r2SCAN meta-GGA gives V₅Cr (Cmmm, orthorhombic) a density of states within about 0.2 eV of the Fermi energy of 1.327 states/eV per atom.

r2SCAN meta-GGA predicts that a niobium atom occupying a zinc lattice site in ZnGeO₃ ilmenite (substituted fraction x = 1/8) has a substitution energy of 1.27 eV.

r2SCAN meta-GGA gives Sc₄BiSb₂ (I-42d, tetragonal) an a-axis length of 8.782 Å and a unit cell dimension c of 8.688 Å.

r2SCAN+D4 gives MgAgCl3 (R-3) a volume of 22.0 Å³/atom.